Calculated properties

According to hybrid DFT (HSE06), platinum at the gallium position in zincblende gallium arsenide (F-43m, No. 216) (charge +1, spin 1, about Cs symmetry, nucleus: As with 1 Pt at 2.44 Å and 3 Ga at 2.47 to 2.48 Å, 2.44 Å from the atom with the most spin) (remark: the ground state is unsure; sensitive to the k-mesh; the isotropic part lacks core polarization; in a test radical the isotropic part was over 25% off the all-electron value) has a principal ⁷⁵As hyperfine value (smallest in size) of 61.6 MHz, a principal ⁷⁵As hyperfine value (middle in size) of 74.0 MHz and a principal ⁷⁵As hyperfine value (largest in size) of 179 MHz.